First-principles data

α-cristobalite SiO2(101) with a single-silanol density of 4.9 nm⁻², band of the Si-O stretch of OH bonded to Si (mixed with the motion of the slab's own bonds; bend of OH bonded to Si; the higher in wavenumber of 2 such; one mode per cell) at the reacting site after the step O-H* + SiPh(OMe)3 → O-SiPh(OMe)2* + MeOH, 1.6 nm² supercell | DFT (PBEsol) (remark: the product may have lower forms) | mean bond length ⟨r⟩ of the stretching bonds: 1.612 angstrom
clean 2×1-reconstructed Si(001) surface, band of the Si-H stretch of SiH3 bonded to Sn (one mode per cell) at the reacting site after the step SiH4(g) → SiH3* + H* (at the two atoms of one dimer (bare Si and bare Sn)), 2.4 nm² supercell | r²SCAN+rVV10 (remark: the product may have lower forms) | mean bond length ⟨r⟩ of the stretching bonds: 1.483 angstrom | Cartesian spring constant between the bonded atoms along the internuclear axis: 16.9 eV/Å²